Computed values

DFT-HSE06 predicts that Mo₂SmSbO₉ (space group C2/c) (remark: 4f levels left out) has a calculated smallest direct gap of 4.30 eV, a calculated band-gap energy (incl. SOC) of 4.25 eV and a calculated direct gap Eg,dir with spin-orbit coupling included of 4.29 eV. DFT-HSE06 predicts that OsPaPO (space group P4/nmm) has a calculated smallest direct gap of 0.58 eV, a calculated band-gap energy (incl. SOC) of 0.35 eV and a calculated direct gap Eg,dir with spin-orbit coupling included of 0.38 eV. DFT-HSE06 gives VCuCaTe₃ (space group P2₁/m) a calculated smallest direct gap of 0.53 eV. DFT-HSE06 predicts that InTeSe (space group P2₁/c) has a calculated smallest direct gap of 1.52 eV, a calculated band-gap energy (incl. SOC) of 1.33 eV and a calculated direct gap Eg,dir with spin-orbit coupling included of 1.45 eV.